{"formula": "Pd3AsSe", "sg": "C2/m", "case": "(001) surface, 6.4 Å film", "xc": "HSE03", "work function Φ [eV]": 4.9}
{"formula": "Ti5MoMn6", "case": "slab cut parallel to the (001) plane, about 12 Å thick ({110} on the underlying cubic axes), with Zr for the outermost Ti", "xc": "GGA-PBEsol", "work function Φ [eV]": 4.1}
{"formula": "Ti5C4O (001) surface", "sg": "Immm", "case": "15.2 Å film", "xc": "r²SCAN", "work function Φ [eV]": 3.5}
{"formula": "AlB2 (aluminum diboride)", "sg": "P6/mmm", "case": "(10-11) facet, 14.2 Å film", "xc": "LDA", "work function Φ [eV]": 4.6}
{"formula": "Ag3Cu (11-20) surface", "sg": "P-6m2", "case": "4.2 Å film", "xc": "LDA", "remark": "doubtful", "work function Φ [eV]": 4.8}
{"formula": "Ti4CO5 (100) surface", "sg": "C2/m", "case": "6.1 Å film", "xc": "LDA", "remark": "doubtful", "work function Φ [eV]": 3.6}
{"formula": "Mn2IrN (11-20) surface", "sg": "P-6m2", "case": "11.9 Å film", "xc": "r²SCAN", "remark": "doubtful: the cells may be in different spin or electronic states, so their differences needn't come from the stated change", "work function Φ [eV]": 4.1}
{"formula": "Sc3CoIn2", "sg": "P4/mmm", "case": "(110) surface, 6.7 Å film", "xc": "vdW-DF2", "work function Φ [eV]": 3.6}
{"formula": "Ba2Ag", "case": "(100) film, about 12 Å thick, with Cd for the outermost Ag", "xc": "AM05", "work function Φ [eV]": 1.3}
{"formula": "Nb2RhS6", "sg": "C2/m", "case": "sheet, 1 layer", "xc": "rVV10", "remark": "doubtful", "work function Φ [eV]": 6.1}
{"formula": "TaWCN (11-20) surface", "sg": "P-6m2", "case": "7.3 Å film", "xc": "HISS", "work function Φ [eV]": 4.9}
{"formula": "CoPdNi2 (100) surface", "sg": "I-4m2", "case": "8.9 Å film", "xc": "HISS", "work function Φ [eV]": 4.3}